Calculated properties

Calculations on Ge-O bond breaking by HCl(aq) in a cluster model of germanium (Ge(GeH3)3-OH) (3 additional explicit water molecules, 1 M preassociated etchant, direct pathway without adduct formation) with B3LYP-D4/C-PCM (remark: this method missed its lab check; a deeper minimum may come first, from which it would be higher) yield a ΔG at 25 °C from the lower to the upper of the two points defining the ωB97M-V barrier of 30.9 kJ mol⁻¹.
Calculations on the aqueous-phase H3O⁺-promoted hydrolysis of the Ge–O linkage in Ge(OH)3-OH (with 3 extra explicit water molecules and 1 M etchant, via an associative route) with PBE0-D3(BJ)/SMD//B3LYP-D4 (remark: this method missed its lab check; probably too high, as the hydronium must stay beside the bond) yield an activation free energy at 25 °C (largest rise from the reactants or any earlier minimum) of 45.6 kJ mol⁻¹ and a per-bond log10 TST rate (rate in s⁻¹) for 1 M etchant at T = 25 °C of 4.8.
Calculations on Cr impurity in dititanium nitride (Ti2N) (#136) (chemical potentials bounded by the elemental phases or spontaneous vacancy formation, competing compounds not considered) with RPBE on r2SCAN geometries (remark: the same calculation in r2SCAN missed its lab check) yield an equilibrium activation energy Q for diffusion via Ti vacancies in the Ti-rich limit, measured from its lowest-energy site of 5.55 eV and a N-rich equilibrium activation enthalpy of diffusion via V_Ti, with its most stable site as the zero of energy of 3.77 eV.
Calculations on interstitial O (charge 0; 0.3 Å into the amorphous HfO2 from the interface; nearest its centre are O at 0.0 Å, O at 1.4 Å and Si at 1.7 Å) in a stack of bilayer of a-HfO2 on top of a-SiO2 with PBEsol on HSE06 geometries (remark: atoms' shifts narrowly missed their lab check; one small model of the interface; a lower structure may be missing) yield a defect-induced initial-state Si 2p core-level shift for one atom 3.4 Å from the defect center of -0.06 eV, a defect-induced initial-state O 1s core-level shift for one atom 3.5 Å from the defect center of -0.02 eV and a defect-induced initial-state Hf 4f core-level shift for one atom 3.7 Å from the defect center of -0.24 eV.
With optB88-vdW//rev-vdW-DF2, we obtain for the reaction Ta((CH3)3CN)(N(CH3)2)3(NH3)* → Ta((CH3)3CN)(N(CH3)2)2(NH3)* + N(CH3)2* on N-terminated ε-TaN(10-11) (remark: this method puts whole depositions too far uphill; a pose with a barely broken bond is lower) a reaction energy E_rxn, non-interacting separate adsorbates of -2.19 eV.
Calculations on the reaction O-WF5* + H2S → O-WF4(SH)* + HF (co-reactant's ligand exchange; following O-H* + WF6 → O-WF5* + HF; the grafted W is bonded to one O of the surface) on α-cristobalite SiO2(101) with 4.9 single silanols per nm² (1.63 nm² cell) with HSE06-D3(BJ)//r2SCAN+rVV10 with a ωB97M-V cluster correction (remark: not checked against measurements) yield an adsorption energy prior to reaction (negative values indicate binding) of -0.40 eV, an energy of the separated products relative to the separated reactants of 0.71 eV, a pre-desorption reaction energy E_rxn (vs. separated reactants) of 0.29 eV and a gaseous product desorption energy of 0.42 eV.
Calculations on Cu substituting for one N atom 4.3 Å below the (100) surface of TiN with r2SCAN+rVV10 on rescaled rev-vdW-DF2 geometries (remark: the same calculation in rev-vdW-DF2 missed its lab check on pure metals; run without spin, though it may be magnetic) yield a ΔE_sub for Cu replacing N, bulk Cu and gas-phase NH3 − 3/2 H2 references of 5.80 eV.
Calculations on the reaction Ti(N(CH3)2)2Cl2* → Ti(N(CH3)2)2Cl* + Cl* on Al-terminated γ-TiAl(110) precovered with 3.7 N(CH3)2 per nm² (1.37 nm² cell) with RPBE//rev-vdW-DF2 (remark: may include the slab's own magnetism; the program warned about an electronic state; the layer rearranges into a higher form than its reference, and a lower one may exist; the reactant is unbound in this method, so this means little) yield an intrinsic activation energy of the surface step, from the adsorbed reactant of 3.22 eV.
Calculations on an ordered monolayer of the carboxylic acid C11H5F17O2 (R-COOH → RCOO* + H*, R = 1H,1H,2H,2H-perfluorodecyl, H* on a surface anion) on bare MgO(100) with r2SCAN+rVV10 on rev-vdW-DF2 geometries (remark: this kind of calculation missed its lab check) yield a grafting density giving the lowest per-molecule energy (of 2.84, 3.25 and 3.79) of 3.79 molecules/nm².
Calculations on (CH3)3CNH2 adsorbed on Mo(110) precovered with 5.3 I per nm² (1.12 nm² cell) with RPBE//rev-vdW-DF2 (remark: the same calculation in rev-vdW-DF2 missed its lab check on clean surfaces) yield an Ead (negative = bound) of 0.65 eV and an E_ads − E_ads(clean surface), positive if weaker of 1.01 eV.
Calculations on an Al atom (bonded to 5 O at 1.81 to 2.05 Å; 1.8 Å from the defect's centre; 1.7 Å into the amorphous Al2O3 from the interface) at an O vacancy (charge +1; spin moment 1 μB; 0.1 Å into the amorphous Al2O3 from the interface) in a stack of bilayer of a-ZrO2 on top of a-Al2O3 with r2SCAN ΔSCF on HSE06 geometries (remark: atoms' shifts narrowly missed their lab check; one small model of the interface; the mean of any spin-split line; atoms move off their sites; the defect has rebonded away from its first site; the frozen core made Al's shifts 12% off in test molecules) yield an Al 2p binding energy shift with respect to the same atom without the defect of 0.39 eV.
Calculations on a C atom (bonded to 3 H and Ga; C-Ga 1.94 Å) of intact adsorbed GaMe3 on non-crystalline HfO2 carrying 6.7 fluorine atoms per nm² of surface (0.84 nm⁻² coverage) with r2SCAN on r2SCAN+rVV10 geometries (remark: one small patch, and a learned potential made the glass; the surface is metastable, as it has a lower form) yield a Bader charge on C in the ground state of -0.42 e, a Bader charge on C in the core-hole state, including the charge of the hole of -1.22 e and an increase in the adsorbate's Bader electron population with the core hole (an overestimate of the charge transfer) of 0.12.
With LAK with a full core hole on r2SCAN geometries, we obtain for the mean spectrum of 64 random O atoms in amorphous ternary oxide containing gallium and zinc in a mole ratio of 2 to 1 (1 eV-broadened spectrum of the pristine material, energy-calibrated to the exp. ZnO peak) (remark: such values missed their lab check; a learned potential made the glass) an onset energy of the oxygen K-edge NEXAFS spectrum at the 0.25 Mb level of 532.58 eV, a normalized first moment of the O K-edge XAS spectrum over 528–548 eV of 538.73 eV and a position of the only O K-edge absorption peak of 534.8 eV.
With PBE0-D3(BJ)/SMD//B3LYP-D4, we obtain for the aqueous cleavage of the In-N bond of InF2(H2O)-NHIn(OH)2(H2O) (a cluster model of InN) by HF with H3O⁺ (3 further explicit waters, etchant at 1 mol/L, its parts already together, a path on which the metal first binds the new group) (remark: this method missed its lab check; includes the metal's uptake of water; the metal may hold too few waters; forms with a further bridge, which can be much lower, were left out) a ΔGRC relative to isolated reactants (T = 25 °C) of -95.8 kJ mol⁻¹, a ΔG_TS1 relative to the sum of the isolated reactants (In–F bond making, T = 25 °C) of -75.4 kJ mol⁻¹, a Gibbs free energy of the intermediate (bond intact, new non-water ligand on the metal) relative to the separated reactants at 25 °C of -108.0 kJ mol⁻¹, a free energy at 25 °C of the transition state TS2 for In–N cleavage with 2-fold H transfer relative to the reactants at infinite separation of -29.8 kJ mol⁻¹ and a G_rel of the product complex (25 °C, reference: infinitely separated reactants) of -122.0 kJ mol⁻¹.
Calculations on S on O's site in cubic La2O3 (Ia-3) with HSE06 yield an emission linewidth at 300 K for hole capture by the -1 charge state of 0.56 eV.
Calculations on substitutional tin on the silicon site in the vicinity of the polar-face 4H-SiC/SiO2 interface (1.2 Å into the amorphous SiO2 from interface 2, the C face, (000-1), of 4H-SiC against SiO2, at a site bonded to 1 C + 3 O) with r2SCAN (remark: one site in one model; shallow levels aren't counted; includes a wider rearrangement of the stack; its depth differs with its charge) yield an equilibrium charge state for EF = E_VBM of 4H-SiC of 0.00 e and a stable charge q for a Fermi energy at the 4H-SiC conduction-band edge of -2 e.
With RPBE at r2SCAN's lattice, we obtain for Al on Y's site next to Hf on Y's site in cubic Y2O3 (Ia-3) (charge 0, C1 symmetry, local vibrational mode: the highest of 2 found about its light atoms, mainly a stretch of O-Al) (remark: its lab check passed, but had no case like this) a harmonic frequency of 668 cm⁻¹.
With r2SCAN on HSE06 geometries, we obtain for a substitutional Re impurity at the Si site (Re(Si)) in zincblende SiGe (an ordered alloy, charge 0, spin 1/2, about D2d symmetry, nucleus: Si with 4 Ge at 2.40 Å, 7.85 Å from the atom with the most spin, mean of 4 alike) a spin-up minus spin-down electron count in the atom's Voronoi cell of -0.002 electrons.
Calculations on the O atom (of those within 4 Å) whose 1s level changes most at an O vacancy holding one H (charge +1) in amorphous oxide with a metal composition of In:Ga:Zn = 2:1:3 with LAK on r2SCAN geometries (remark: such values missed their lab check; a learned potential made the glass; some sites include a lasting rearrangement of the glass) yield an absolute value of C_Q(¹⁷O), averaged over 21 sites of 2.62 MHz, a minimum absolute nuclear quadrupole coupling constant C_Q of oxygen-17 among 21 sites of 0.80 MHz, a maximum magnitude of the ¹⁷O quadrupolar coupling constant C_Q over 21 sites of 5.25 MHz and a 1σ spread in the magnitude of C_Q(¹⁷O) across 21 sites of 1.25 MHz.
Calculations on an O vacancy in amorphous In-W oxide (In:W = 5:1) (23 sampled sites that can trap electrons, Fermi level at the conduction band minimum) with HISS (remark: a learned potential made the glass; not checked against measurements; single trapped electrons weren't searched, and may be lower in hybrids) yield a percentage of sites favoring the 0 charge state energetically of 65 % and a percentage of sites favoring the +2 charge state energetically of 35 %.
Calculations on C_3≡C• dangling bond near the interface of SiO2 on diamond(111) (0.7 Å into the diamond from interface 1, total charge 0, reaction: C• + HF → C-F + H) with HISS (remark: one path at one site in one model; not checked against measurements) yield an energy of the reaction-path starting point relative to the neutral dangling bond and HF at infinite separation of -0.04 eV, a transition-state energy relative to the isolated neutral dangling bond and gas-phase HF of 3.38 eV, a relative energy of the final state (zero: separated neutral dangling bond and HF gas molecule) of 2.10 eV and an energy of the separated products relative to the separated reactants of 2.00 eV.
Calculations on a surface As atom (bonded to 3 In, and to Si of the adsorbate; 0.4 Å below the adsorbate-free surface's top heavy atom) beside the adsorbed product of the step SiH3(NiPr2) → SiH3* + NiPr2* on bare InAs(110) surface (0.64 nm⁻² coverage) with HSE06 ΔSCF on r2SCAN+rVV10 geometries (remark: its lab check passed, but had no case like this; its calibration, in a metal, may not carry over; the product may have lower forms) yield a BE(As 3d5/2) relative to E_vac of the surface prior to adsorption (single-line experimental calibration) of 45.75 eV.
With RPBE ΔSCF on r2SCAN+rVV10 geometries, we obtain for a C atom (bonded to 2 H, N and C) of intact adsorbed HNEtMe on CoSi2(111) (bare, Si-Co-Si termination) (0.91 nm⁻² coverage) (remark: its lab check passed, but had no case like this) an EB(C 1s) (EF = 0, calibrated to one experimental line) of 286.06 eV.
Calculations on a Zn atom (neighbours O at 1.93, 2.00 and 2.01 Å; H at 1.64 Å; nearest metal Zn at 2.93 Å; 1.64 Å from the defect) at an O vacancy holding one H (charge +1; as H on metal; the missing O was bonded to 4 Zn; nearest metals Zn at 1.8 Å, Zn at 2.1 Å, Zn at 2.7 Å, Zn at 2.8 Å and Ga at 3.5 Å) in amorphous oxide with a metal composition of In:Ga:Zn = 1:3:6 with LAK on r2SCAN geometries (remark: such values missed their lab check; a learned potential made the glass) yield a ⁶⁷Zn quadrupole coupling constant (C_Q) of -13.6 MHz and an asymmetry parameter of the nuclear quadrupole interaction of 0.33.
With HSE06, we obtain for interstitial Zn (Zn(i)) in cubic boron monoarsenide (ground-state configuration along the migration path) (remark: not checked against measurements) a diagonal component of the isotropic elastic dipole tensor, P11 = P22 = P33 (charge state +2, EF at VBM, positive for lattice expansion) of 14.8 eV.
Calculations on a Ga atom (bonded to 5 O at 1.83 to 1.99 Å) in amorphous ternary oxide containing indium and gallium in a mole ratio of 1 to 2 (quenched structure 4, no defects) with r2SCAN (remark: such values missed their lab check; a learned potential made the glass) yield a ⁷¹Ga quadrupolar coupling constant C_Q of -18.0 MHz and an asymmetry parameter of the nuclear quadrupole interaction of 0.61.
With r2SCAN, we obtain for an O atom (bonded to 3 Ga; 3.82 Å from the defect) (the lower in coupling of 2 such) at an O vacancy holding two H (charge 0; as two H on metals; the missing O was bonded to 2 Ga and 1 Zn; nearest metals Ga at 1.8 Å, Ga at 2.4 Å, Zn at 2.6 Å, Ga at 3.0 Å and Ga at 3.6 Å) in amorphous oxide with a metal composition of In:Ga:Zn = 1:4:1 (remark: such values missed their lab check; a learned potential made the glass; includes a lasting rearrangement of the glass) a ¹⁷O quadrupole coupling constant (C_Q) of 5.53 MHz and an asymmetry parameter of the nuclear quadrupole interaction of 0.43.
With r2SCAN on r2SCAN+rVV10 geometries, we obtain for an O atom (in C2H3O2, which has no bond to the surface; bonded to C; accepting 2 H bonds from N; one of 2 alike) of reacted acetic acid (split into C2H3O2 (with no bond to the surface) and H (on N)) on GaN(0001) surface with 3/4 of the topmost Ga atoms terminated by NH2 and the remaining 1/4 by NH3 (0.95 nm⁻² coverage) (remark: the slab has an unscreened polarization field; other products may be lower) a Bader charge on O in the ground state of -1.27 e, a Bader charge on O in the core-hole state, including the charge of the hole of -0.72 e, an increase in the adsorbate's Bader electron population with the core hole (an overestimate of the charge transfer) of 0.12 and a difference between the highest and lowest initial-state O 1s shifts of like atoms of 0.19 eV.
Calculations on the CH3CCCCH2 adsorbate on the RhAl(110) slab with mixed Al–Rh termination and a pre-existing adlayer of 4.9 AlCl units per nm² (in-plane cell area 1.01 nm²) with r2SCAN+rVV10//rev-vdW-DF2 (remark: the same calculation in rev-vdW-DF2 missed its lab check on clean surfaces; an adsorbed state may be short-lived) yield an E_form using CH4 gas and H2 gas as references of 7.26 eV and an E_ads − E_ads(clean surface), positive if weaker of 0.84 eV.
With ωB97M-V/SMD//B3LYP-D4, we obtain for the saddle point for acidic hydrolysis of the Cd-Te bond in Cd(OH)(H2O)2-TeH, a cluster model of CdTe, by H3O⁺ in water (3 further explicit waters, etchant at 1 mol/L, hydrolysis; at this point: Cd-O forms and Cd-Te breaks) a Cd-Te Wiberg bond order (bond to the leaving group) of 0.08, a partial charge on the central Cd from IAO population analysis of 1.57 e, an intrinsic atomic orbital (IAO) charge of the departing tellurium of -0.74 e and a Cd-O Wiberg bond order (forming bond) of 0.10.
With DD-RSH-CAM, we obtain for a substitutional Al impurity at the Zn site (Al(Zn)) in MgZn3Se4 (#215) (ordered alloy) a d_min(Al–Se), q = +1 of 2.39 Å and a displacement of Al from the lattice site in charge state +1 of 0.00 Å.
With rev-vdW-DF2, we obtain for CHOH on the hfac-covered Ru(0001) surface (1.3 hfac nm⁻²) (1.59 nm² cell, hfac: hexafluoroacetylacetonate) a shortest adsorbate-to-substrate C–Ru bond distance of 2.08 Å, a shortest adsorbate-to-substrate O–Ru bond distance of 2.20 Å, an intramolecular C–H bond length of the adsorbed species of 1.10 Å, an intramolecular C–O bond length of the adsorbed species of 1.46 Å and an intramolecular O–H bond length of the adsorbed species of 0.99 Å.